Computed values

tetragonal CuInSe4Sn (I-4) / HSE06 hybrid DFT / computed bandgap energy: 1.46 eV [lab value: CuInSe4Sn (tetragonal): band gap 0.71 eV]
monoclinic AlAuS2 (P2/c) / HSE06 hybrid DFT / computed minimum direct band gap: 2.204 eV
rhombohedral As4Se3 (R-3m), external pressure of 1.5 GPa / r²SCAN+D3(BJ) (remark: without LO-TO splitting) / top zone-centre optical mode: 282 cm^-1
rutile HfO2 (P42/mnm), +2% (001) biaxial strain, out-of-plane dimension fixed / HSE06+BSE / binding energy E_bind of the lowest momentum-direct exciton: 0.430 eV / refractive index at 589 nm including excitonic effects: 2.155 [lab value: unstrained HfO2 (phase not stated): refractive index 2.122 (at 589 nm)]
hexagonal N (P63/mmc), ε_[11-20] = +3%, uniaxial / DFT-LDA / strain-induced change in total energy: 0.029 meV/atom / uniaxial stress (tension positive): 0.060 GPa
trigonal ordered Ga0.5Al0.5Sb (P3m1), under uniaxial strain of +2% in the [0001] direction, other dimensions fixed / PET-OMAD-S+D3(BJ) (machine-learned potential) / strain-induced change in total energy: 3.533 meV/atom / uniaxial stress (tension positive): 2.025 GPa
monoclinic AgInTe2 (C2) / HSE06 hybrid DFT / computed bandgap energy: 0.66 eV [lab value: AgInTe2 (I-42d): band gap 1.0 eV (bulk)]
hexagonal BaO6SnTe (P-6c2) / GW (G₀W₀@HSE06) / computed bandgap energy: 5.59 eV
rhombohedral S3Sc2 (R-3) / DFT (PBEsol) / formation enthalpy: -1.97 eV per atom [lab value: S3Sc2 (Fddd): formation enthalpy -1171.5 kJ/mol (298 K)]
orthorhombic F5InKRb (Pmmm) / HSE06+BSE / binding energy E_bind of the lowest momentum-direct exciton: 2.191 eV / lowest optically allowed excitonic transition energy: 5.119 eV / refractive index at 589 nm including excitonic effects: 1.481
orthorhombic B2Cd2Co3 (Cmmm) / PET-OMat-S (machine-learned potential) / min. optical phonon freq. at Γ (imag. as negative): 67.94 cm^-1
hexagonal Cd2MnS3 (P63mc), +3% (11-20) biaxial strain, out-of-plane dimension fixed / r2SCAN meta-GGA (remark: not the ground state; without LO-TO splitting) / top zone-centre optical mode: 301 cm^-1
alpha-CrO4Sr2 / DFT (PBEsol) (remark: without LO-TO splitting) / top zone-centre optical mode: 560 cm^-1
orthorhombic ordered Cs0.25Rb0.25Li0.5I (Imm2), (100) biaxial strain, ε = -2% / DFT (PBEsol) / computed minimum direct band gap: 3.562 eV
cubic ordered Zr0.5Ti0.5Mn2 (F-43m) / PET-OMat-S (machine-learned potential) (remark: without LO-TO splitting) / top zone-centre optical mode: 334 cm^-1
NiPt3Si8 (Pm-3m) / DFT (PBEsol) (remark: without LO-TO splitting) / top zone-centre optical mode: 409 cm^-1
tetragonal AlMg6Sn (P4/mmm) / PET-OMat-S (machine-learned potential) / elastic modulus C44: 21.63 GPa / Poisson's ratio (Voigt–Reuss–Hill average): 0.305 / longitudinal sound velocity v_l (polycrystalline): 4.876 km/s / transverse acoustic velocity v_T in polycrystalline form: 2.581 km/s / Debye temperature from elastic wave velocities: 307.5 K
rhombohedral ordered Sc0.5In0.5N (R3m), -1.5% (0001) biaxial strain, out-of-plane dimension fixed / r2SCAN meta-GGA / average distance from each atom to its closest neighbor: 2.099 Å / shortest In nearest-neighbour distance: 2.142 Å / d_max from In to its first coordination shell: 2.158 Å
rhombohedral C3V4 (R-3m) / DFT (PBEsol) / room-temperature resistivity: 29.5 μΩ·cm
α-HgS, ε_[0001] = +1.5%, uniaxial / SCAN+rVV10 / strain-induced change in total energy: 0.666 meV/atom / uniaxial stress (tension positive): 0.610 GPa
monoclinic CoInSi (P21/m), (010) biaxial strain, ε = +1% / r2SCAN meta-GGA / density of states N(E) averaged over approximately E_F ± 0.2 eV: 0.521 states/eV per atom / strain-induced change in total energy: 2.072 meV/atom / mean in-plane normal stress in the tension-positive convention: 2.160 GPa
cubic Ba2SnZn (Fm-3m) / r2SCAN meta-GGA / min. optical phonon freq. at Γ (imag. as negative): 55.61 cm^-1
tetragonal InMg2Y3 (P4/mmm) / r²SCAN+SOC / formation enthalpy: -0.32 eV per atom
orthorhombic ordered Sr0.5Ca0.5AgAuSi2 (C222), same cell size and shape as SrCaAg2Cu2Si4 / DFT (PBEsol) / min. optical phonon freq. at Γ (imag. as negative): 73.22 cm^-1
orthorhombic S2Sc2Te (Immm) / DFT (PBEsol) (remark: doubtful) / average high-frequency dielectric constant: 10.99 / directionally averaged lattice thermal conductivity κ_L at 300 K: 5.316 W m⁻¹ K⁻¹ / mean phonon thermal conductivity κ_ph at 300 K, excluding phonon-isotope scattering: 5.360 W m⁻¹ K⁻¹ / n_∞ (orientational average): 3.316
LaYMo2N6 (Pm), -2.4% uniaxial strain along [001] / r2SCAN meta-GGA / cell length a: 5.683 Å / unit-cell parameter b: 3.806 Å / c-axis length: 7.758 Å / theoretical density: 5.242 g/cm3 / average distance from each atom to its closest neighbor: 1.953 Å / shortest Y nearest-neighbour distance: 2.303 Å
tetragonal P2Rh3 (P-4m2) / r2SCAN meta-GGA / density of states N(E) averaged over approximately E_F ± 0.4 eV: 0.511 states/eV per atom
SmIrPt (Imma) / DFT (PBEsol) / net magnetic moment μ: 1.85 μ_B/atom
tetragonal ordered Sn0.5Ge0.5Se2 (P-42c) / HSE06 hybrid DFT (remark: doubtful: it includes the strain energy of another functional's geometry) / formation enthalpy: -0.33 eV per atom
Cs2KAu3Br6 (C2/m) / DFT (PBEsol) / average distance between K and its 6 nearest neighbours: 3.318 Å / average distance between Cs and its 6 nearest neighbours: 3.615 Å
In2Al3N5 (R3m), at 5 GPa / DFT (PBEsol) (remark: without LO-TO splitting) / top zone-centre optical mode: 848 cm^-1
hexagonal C2GeMo4Zn (P-6m2) / PET-OMAD-S (machine-learned potential) (remark: without LO-TO splitting) / top zone-centre optical mode: 631 cm^-1